First-principles data

surface-methylated a-SiO2 mimicking SiOCH (per nm²: 2.8 Si-CH3, 1.4 OH) with O-MoCl4* grafted by reaction of MoCl5 at O-H* (byproduct HCl), reaction MoCl4* + H2 → MoHCl3* + HCl, 1.45 nm² supercell, gas pressure 10 Pa | transition-state theory on r²SCAN+rVV10 (remark: not checked against measurements; from a constrained structure, not a true saddle; one patch of a glass that a learned potential made; the reference surface relaxed to a lower form; the slab may have a lower form; with estimated vibrations) | Arrhenius parameter Ea for the rate constant from the adsorbed state at 250 °C 0.74 eV | lg(A/s⁻¹) for the forward reaction of the adsorbed reactant, T = 250 °C 10.7 | lg(k/s⁻¹) for the reaction starting from the adsorbed state, 250 °C 3.6 | log10 γ (γ = reaction probability per collision) at 250 °C -8.9
the aqueous equilibrium [Zn(HO2)(H2O)5]⁺ ⇌ [Zn(HO2)(OH)(H2O)3] + H2O + H⁺, ligand, in any protonation state: peroxide | ωB97M-V/SMD//B3LYP-D4 with 12 explicit outer waters plus a DLPNO-CCSD(T) correction found without them (remark: the same calculation in ωB97M-V/SMD missed its lab check; the method's mean absolute error on like measurements is 1.9 log units) | pKa (25 °C) 8.1